CuBO$_{2}$ in I-4m2, No. 119 by DFT (r2SCAN) => theoretical least direct gap 2.18 eV
actinium cobalt carbide (AcCoC$_{2}$) in P4$_{1}$, No. 76 by hybrid DFT (HSE06) => theoretical least direct gap 0.89 eV
potassium hexaboride in Pm-3m, No. 221 by DFT (r2SCAN) => least plasma energy over polarisations 4.57 eV, ratio of the second-greatest to the greatest of the three principal plasma energies 1, share of sunlight that a flat surface absorbs 42 %, transmittance of daylight through a film 200 nm thick 43 %, plasmonic quality −ε1/ε2 at 555 nm 0.00, reflectance at 555 nm 1 %
Ge$_{2}$W$_{2}$Mo$_{3}$N$_{4}$Te$_{6}$S$_{2}$ in P3, No. 143 by MPB, on r2SCAN with the gap of HSE06 => least pitch of two waveguides at 1550 nm 942 nm